Computed values

[GGA-PBEsol] MgCu2InGaS5 (Cm) (remark: doubtful: the gap is so narrow that the bands may be inverted): hole effective mass mh* harmonically averaged over directions = 0.301 m0
[r²SCAN-L] GeZr2C3 (P3m1): hole effective mass mh* harmonically averaged over directions = 1.321 m0
[r²SCAN] Sc2InAl2N5 (R3m): hole effective mass mh* harmonically averaged over directions = 0.650 m0
[AM05] MgZn2WO6 (R3): hole effective mass mh* harmonically averaged over directions = 1.873 m0
[GGA-PBEsol] CsLiO (P4/nmm) (remark: doubtful): hole effective mass mh* harmonically averaged over directions = 1.936 m0
[HSE] Ag2HgGeS2Se2 (Fmm2) (remark: doubtful): hole effective mass mh* harmonically averaged over directions = 0.298 m0
[r²SCAN] Na2LiTl2Br5 (C2/m): hole effective mass mh* harmonically averaged over directions = 0.900 m0, ω_max(Γ) of the simulation cell = 211.7 1/cm
[r²SCAN] MgZn4Se2Te3 (R3m): hole effective mass mh* harmonically averaged over directions = 0.302 m0